{"formula": "hexagonal La2O3", "case": "V_{O}–V_{La} center, global-minimum configuration found for each charge state", "xc": "DD-r2SCAN", "remark": "the pair may not be bound; not checked against measurements", "lowest principal value of the elastic dipole (positive if it expands the crystal) (charge -3, Fermi level at the valence band top) [eV]": 9.3, "middle principal value of the elastic dipole (positive if it expands the crystal) (charge -3, Fermi level at the valence band top) [eV]": 16.0, "highest principal value of the elastic dipole (positive if it expands the crystal) (charge -3, Fermi level at the valence band top) [eV]": 18.0}
{"formula": "C in place of one Ir atom 1.8 Å below the Ir(100) surface", "case": "C relaxes off the site", "xc": "rev-vdW-DF2", "remark": "the real surface reconstructs, unlike this one", "height of C above the clean surface's top atoms [Å]": 0.36, "displacement of C from the lattice site [Å]": 2.19, "distance from C to the nearest Ir [Å]": 1.99, "Bader charge of C [e]": -0.53, "largest displacement of a host atom [Å]": 0.04}